DFT results

* rhombohedral AlLaO₃ (R3̄c), interstitial zinc atom: r2SCAN with HSE06 band edges (remark: a lower state may be missing; r2SCAN misplaces the host's 4f levels; the host's gap may be too narrow) (+/2+) defect level above the top of the valence band 4.30 eV, (+/2+) defect level below the bottom of the conduction band 1.02 eV
* ordered ZnSe₀.₂₅S₀.₇₅ (P4̄3m), substitutional iodine impurity at the sulfur site, atomically ordered alloy: DD-RSH-CAM + a hydrogenic model with r2SCAN's band mass (remark: this method missed its lab check) (0/+) defect level above the top of the valence band 3.67 eV, (0/+) defect level below the bottom of the conduction band 0.03 eV